Calculated properties

* rhombohedral KNbO3 in R3m, V substituting for Nb, 25% V: WC theoretical max. energy gap near EF 1.942 eV, theoretical energy gap between occupied and unoccupied states 1.942 eV
* SnZn3CdO6 in R3m: CAM-B3LYP theoretical max. energy gap near EF 4.257 eV, theoretical energy gap between occupied and unoccupied states 4.257 eV
* GeSb4Se7 in P-3m1, Br replacing Se (site 3 of 4), 1 in every 28 substituted: DFT-r2SCAN theoretical max. energy gap near EF 0.236 eV, theoretical energy gap between occupied and unoccupied states 0.000 eV
* Cd3PbSe3Te in Pmm2, neutral Cd monovacancy (next to 2 Se and 2 Te), 32-atom supercell: DD-r2SCANH theoretical max. energy gap near EF 1.659 eV, theoretical energy gap between occupied and unoccupied states 1.659 eV
* MgPbSn4Se6 in P2/m, neutral Se vacancy (site 4 of 4), 24-atom cell: DFT-HSE06 theoretical max. energy gap near EF 0.322 eV, theoretical energy gap between occupied and unoccupied states 0.322 eV
* tin carbide (SnC) in P3m1: HSE06@PBE theoretical max. energy gap near EF 1.541 eV, theoretical energy gap between occupied and unoccupied states 1.541 eV
* Sn3Ti2S8Se2 in P3m1, neutral S monovacancy (site 2 of 8), 45-atom supercell: HSE06+D3(BJ) theoretical max. energy gap near EF 0.563 eV, theoretical energy gap between occupied and unoccupied states 0.563 eV
* GaIn3As2Sb2 in Pmm2: PBE0 theoretical max. energy gap near EF 0.621 eV, theoretical energy gap between occupied and unoccupied states 0.621 eV